Calculated properties

RbBr·H$_{2}$O in No. 51 by r2SCAN+D3 → density 2.69 g/cc, decomposition energy ΔE$_{d}$ (compound minus competing phases) 31 meV/atom